Calculations on one Cl2 molecule in amorphous organosilicate dielectric (SiCOH) averaging 0.67 methyl groups per silicon atom (simulated as Si27C18O45H54) (diffusion bottleneck in a single cell, its center 1.74 Å from the closest atom of the guest-free glass, closest contact d(Cl–H) = 2.47 Å) with rev-vdW-DF2 on r2SCAN+rVV10 geometries (remark: not checked against measurements; the glass is a bond-switching model; for the intact gas, which may also react with the glass; what the saddle joins is unconfirmed; a lower path may be missing; the top is approximate, as no saddle converged) yield a barrier to permeation (highest point of the easiest path through the glass, relative to the free gas) of 0.42 eV and a barrier to diffusion (highest point of the easiest path through the glass, relative to the lowest site) of 0.84 eV.

With rev-vdW-DF2 on r2SCAN+rVV10 geometries, we obtain for one NH3 molecule in amorphous organosilicate dielectric (SiCOH) with a CH2 bridge fraction of 0.25 (model composition Si32C16O48H32) (bottleneck of one supercell, Si8C3O5 ring, centered 2.3 Å from the nearest atom of the pristine host, shortest guest–host distance 1.88 Å for H···H) (remark: not checked against measurements; the glass is a bond-switching model) a barrier to permeation (highest point of the easiest path through the glass, relative to the free gas) of 0.21 eV and a barrier to diffusion (highest point of the easiest path through the glass, relative to the lowest site) of 0.66 eV.

Calculations on one Xe atom in BPSG dielectric containing three boron and two phosphorus atoms per 14 silicon atoms (represented by Si28B6P4O75) (bottleneck in one cell, ring of 7 Si + 1 B + 3 P + 11 O, center 2.22 Å from the closest atom of the pristine glass, closest contact d(Xe–O) = 2.84 Å) with rev-vdW-DF2 on r2SCAN+rVV10 geometries (remark: not checked against measurements; the glass is a bond-switching model) yield a barrier to permeation (highest point of the easiest path through the glass, relative to the free gas) of 1.61 eV and a barrier to diffusion (highest point of the easiest path through the glass, relative to the lowest site) of 1.63 eV.

With r2SCAN on r2SCAN+rVV10 geometries, we obtain for one HCl molecule in Si30C10O55H30 model of organosilicate glass (SiCOH) with a methyl-to-silicon ratio of 1:3 (single-cell bottleneck, center-to-nearest-atom distance 1.48 Å in the pristine glass, closest gas–glass approach 1.78 Å between H and H) (remark: not checked against measurements; the glass is a bond-switching model; the top is approximate, as no saddle converged) a barrier to permeation (highest point of the easiest path through the glass, relative to the free gas) of 0.17 eV and a barrier to diffusion (highest point of the easiest path through the glass, relative to the lowest site) of 0.42 eV.